Calculated properties

| crystal | space group | functional | remark | result |
|---|---|---|---|---|
| Cu3VTe3Se | R3m | r2SCAN shifted to the HSE06 gap | - | calculated absorption onset energy minus bandgap 0.62 eV; threshold energy for direct absorption of 10 per micrometer 1.85 eV; coefficient of direct absorption for 589 nm light 39 per μm; ideal solar cell efficiency for a 0.5 μm thick absorber with direct absorption only 17.3 % |
| NaGdTe4 | P4/nbm | r2SCAN+rVV10 shifted to the HSE06 gap | - | calculated absorption onset energy minus bandgap 0.94 eV; threshold energy for direct absorption of 10 per micrometer 1.82 eV; coefficient of direct absorption for 589 nm light 26 per μm; ideal solar cell efficiency for a 0.5 μm thick absorber with direct absorption only 10.4 % |
| C9H8O | P2_1/c | r2SCAN+rVV10 shifted to the HSE06 gap | - | calculated absorption onset energy minus bandgap 0.09 eV; threshold energy for direct absorption of 10 per micrometer 3.61 eV; coefficient of direct absorption for 589 nm light 0.00 per μm; ideal solar cell efficiency for a 0.5 μm thick absorber with direct absorption only 1.0 % |
| Cu3TaTe2Se2 | Cmm2 | r2SCAN+rVV10 shifted to the HSE06 gap | - | calculated absorption onset energy minus bandgap 0.70 eV; threshold energy for direct absorption of 10 per micrometer 2.77 eV; coefficient of direct absorption for 589 nm light 0.00 per μm; ideal solar cell efficiency for a 0.5 μm thick absorber with direct absorption only 9.0 % |
| Hf2FeNiBi2 | I-42d | r2SCAN shifted to the HSE06 gap | - | calculated absorption onset energy minus bandgap 0.58 eV; threshold energy for direct absorption of 10 per micrometer 1.67 eV; coefficient of direct absorption for 589 nm light 47 per μm; ideal solar cell efficiency for a 0.5 μm thick absorber with direct absorption only 17.6 % |
| Rb2Pd3S4 | Fmmm | r2SCAN shifted to the HSE06 gap | - | calculated absorption onset energy minus bandgap 0.15 eV; threshold energy for direct absorption of 10 per micrometer 2.71 eV; coefficient of direct absorption for 589 nm light 0.00 per μm; ideal solar cell efficiency for a 0.5 μm thick absorber with direct absorption only 14.2 % |
| RbCdGeAs2 | P-1 | r2SCAN+rVV10 shifted to the HSE06 gap | - | calculated absorption onset energy minus bandgap 0.35 eV; threshold energy for direct absorption of 10 per micrometer 2.10 eV; coefficient of direct absorption for 589 nm light 10 per μm; ideal solar cell efficiency for a 0.5 μm thick absorber with direct absorption only 23.7 % |
| KSmSe4 | P4/nbm | r2SCAN+rVV10 shifted to the HSE06 gap | 4f levels left out | calculated absorption onset energy minus bandgap 1.05 eV; threshold energy for direct absorption of 10 per micrometer 2.71 eV; coefficient of direct absorption for 589 nm light 0.00 per μm; ideal solar cell efficiency for a 0.5 μm thick absorber with direct absorption only 7.7 % |
| Rb3Y2PuO6 | C2/m | r2SCAN shifted to the HSE06 gap | - | calculated absorption onset energy minus bandgap 0.12 eV; threshold energy for direct absorption of 10 per micrometer 5.97 eV; coefficient of direct absorption for 589 nm light 0.00 per μm; ideal solar cell efficiency for a 0.5 μm thick absorber with direct absorption only 10.5 % |
| RbMgRuCl6 | P312 | r2SCAN+rVV10 shifted to the HSE06 gap | - | calculated absorption onset energy minus bandgap 0.02 eV; threshold energy for direct absorption of 10 per micrometer 4.20 eV; coefficient of direct absorption for 589 nm light 0.00 per μm; ideal solar cell efficiency for a 0.5 μm thick absorber with direct absorption only 8.9 % |
| RaThP2 | R-3m | r2SCAN+rVV10 shifted to the HSE06 gap | - | calculated absorption onset energy minus bandgap 0.16 eV; threshold energy for direct absorption of 10 per micrometer 1.24 eV; coefficient of direct absorption for 589 nm light 18 per μm; ideal solar cell efficiency for a 0.5 μm thick absorber with direct absorption only 24.3 % |
| AlV3O6 | C2 | r2SCAN+U shifted to the HSE06 gap | - | calculated absorption onset energy minus bandgap 0.51 eV; threshold energy for direct absorption of 10 per micrometer 1.94 eV; ideal solar cell efficiency for a 0.5 μm thick absorber with direct absorption only 18.7 % |
| barium ditelluride | Pnma | r2SCAN+rVV10 shifted to the HSE06 gap | - | calculated absorption onset energy minus bandgap 0.18 eV; threshold energy for direct absorption of 10 per micrometer 1.25 eV; coefficient of direct absorption for 589 nm light 59 per μm; ideal solar cell efficiency for a 0.5 μm thick absorber with direct absorption only 25.1 % |
| Mg2BiH | Pnma | r2SCAN shifted to the HSE06 gap + SOC | - | calculated absorption onset energy minus bandgap 0.50 eV; threshold energy for direct absorption of 10 per micrometer 1.74 eV; coefficient of direct absorption for 589 nm light 28 per μm; ideal solar cell efficiency for a 0.5 μm thick absorber with direct absorption only 15.8 % |
| SrAu2P4 | Fddd | r2SCAN shifted to the HSE06 gap | - | calculated absorption onset energy minus bandgap 0.88 eV; threshold energy for direct absorption of 10 per micrometer 2.03 eV; coefficient of direct absorption for 589 nm light 13 per μm; ideal solar cell efficiency for a 0.5 μm thick absorber with direct absorption only 5.0 % |
| Tl3Dy3PaS8 | R-3m | r2SCAN+rVV10 shifted to the HSE06 gap | 4f levels left out | calculated absorption onset energy minus bandgap 0.44 eV; threshold energy for direct absorption of 10 per micrometer 4.68 eV; coefficient of direct absorption for 589 nm light 0.54 per μm; ideal solar cell efficiency for a 0.5 μm thick absorber with direct absorption only 13.7 % |